Calculated properties

1. the gas-phase dissociative electron attachment e⁻ + SiHFI2 → SiHI2⁻ + F: PBE0-D3(BJ)//ωB97X-D3(BJ) (remark: not checked against measurements) thermodynamic threshold (T = 0 K) 3.37 eV
2. a shorted capacitor of polar (Pca21) Hf0.5Zr0.5O2 (111) between Ru(0001) electrodes, 6 cation planes thick, ordered alloy, hcp Ru strained to fit the film, abrupt single-domain model, polarization counted from cubic fluorite, polarized from bottom to top, with one O vacancy just above cation plane 4 from the bottom (by its place in the cubic fluorite), on a site that is fourfold in the bulk, one per 45 Å², neutral cell, planes counted from the interface that the polarization points away from: r2SCAN+rVV10 (remark: not checked against measurements) polar cation–anion off-centring along the film normal in cation layer 1 0.15 Å, polar cation–anion off-centring along the film normal in cation layer 2 0.18 Å, polar cation–anion off-centring along the film normal in cation layer 3 0.18 Å, polar cation–anion off-centring along the film normal in cation layer 4 0.18 Å, polar cation–anion off-centring along the film normal in cation layer 5 0.20 Å, polar cation–anion off-centring along the film normal in cation layer 6 0.25 Å
3. amorphous In-Ga oxide (In:Ga = 1:1), O atom (neighbours Ga at 1.86 Å (which has 4 O), Ga at 1.91 Å (5 O), In at 2.14 Å (5 O); 2.58 Å from the defect) at interstitial H (charge -1; as H on metal; nearest metals In at 1.8 Å, Ga at 2.1 Å, In at 2.3 Å, Ga at 3.3 Å and In at 3.4 Å): LAK on r2SCAN geometries (remark: such values missed their lab check; a learned potential made the glass; usually not the lowest form at this charge) ¹⁷O quadrupolar coupling constant C_Q -3.65 MHz, EFG asymmetry parameter η 0.54
4. amorphous InGaZnO4 of low density (5.24 g/cm³), O atom (bonded to 1 Ga and 2 Zn; 3.85 Å from the defect) at interstitial H (charge -1; as a hydroxyl; nearest metals Zn at 2.4 Å, Zn at 2.4 Å, Ga at 2.6 Å, In at 2.9 Å and In at 3.5 Å): DFT (r2SCAN) (remark: such values missed their lab check; a learned potential made the glass; it may ionize in a larger cell; metals trap two of the electrons, and in HSE06 such forms are almost never as stable as charge +1) ¹⁷O quadrupolar coupling constant C_Q 5.26 MHz, EFG asymmetry parameter η 0.33
5. cubic Ir in Fm$\bar{3}$m, No. 225, bromine interstitial migration, highest saddle point for 3D diffusion, Br coordinated by 6 Ir, host Ir displaced from lattice sites: DFT (r2SCAN) lower local-mode energy ħω_⊥ of bromine transverse to the path (frozen host) 38 meV, energy ħω of the higher of the two Br modes transverse to the diffusion path (frozen lattice) 49 meV
6. hydroxylated monoclinic ZrO2(-111), with 4.5 bridging OH per nm², reaction C2H3O2* + H2O → AcOH + OH* at a full inhibitor layer of acetic acid (bound by AcOH + OH* → C2H3O2* + H2O; 4.5 per nm²), 1.33 nm² cell: r2SCAN+rVV10 d(O–Zr) of the new bond in the product 2.03 Å
7. an O vacancy in amorphous Ga-Zn oxide (Ga:Zn = 1:2), 156-atom sample no. 1: HSE06 (relaxed in HSE06) + transition-state theory with r2SCAN prefactors (remark: a learned potential made the glass; not checked against measurements) common logarithm of the defect's diffusion coefficient in cm² s⁻¹, charge state +2, 100 °C -21.0, common logarithm of the defect's diffusion coefficient in cm² s⁻¹, charge state +2, 200 °C -16.8, common logarithm of the defect's diffusion coefficient in cm² s⁻¹, charge state +2, 300 °C -14.1, common logarithm of the defect's diffusion coefficient in cm² s⁻¹, charge state +2, 400 °C -12.3
8. gaseous CF3CHFCHF2, name: 1,1,1,2,3,3-hexafluoropropane: ωB97M-V//ωB97X-D3(BJ) F 2p contribution to the orbital from which the electron is removed in vertical ionisation 56 %, C 2p contribution to the orbital from which the electron is removed in vertical ionisation 30 %, H 1s contribution to the orbital from which the electron is removed in vertical ionisation 8 %, root-mean-square radius of the orbital emptied on vertical ionisation 1.8 Å
9. clean Pt(111), bis(dimethylamino)dimethylsilane adsorbed, 1.07 nm² supercell: optB88-vdW//r2SCAN+rVV10 (remark: not checked against measurements; its electronic state is in doubt) E$_{ads}$ of the molecule (negative = bound) -1.67 eV
10. gaseous Me2SO2, name: dimethyl sulfone: B2GP-PLYP-D3(BJ)//ωB97X-D3(BJ) (remark: not checked against measurements; the ion is at best metastable) anion vertical detachment energy (anion consists of loosely bound fragments) 2.84 eV
11. Mo(cyclo[C(CHCH3)CHCHCHCHCH])(PhEt) adsorbed on Mo(110) precovered with 9.1 O per nm², 1.75 nm² cell, PhEt: ethylbenzene: rev-vdW-DF2 length of the Mo–H bond in the adsorbed state 1.92 Å
12. amorphous In-Ga-Zn oxide (In:Ga:Zn = 10:1:1), In atom (bonded to 5 O and 1 H; to 5 O without the defect; 2.17 Å from the defect) at an O vacancy holding one H (charge +1; as H on metal; the missing O was bonded to 4 In; nearest metals In at 2.2 Å, In at 2.2 Å, In at 2.3 Å, In at 2.3 Å and In at 3.4 Å): HSE06 on r2SCAN geometries (remark: such values missed their lab check, which had only other elements; a learned potential made the glass) ¹¹⁵In nuclear quadrupole coupling constant (C_Q) 245 MHz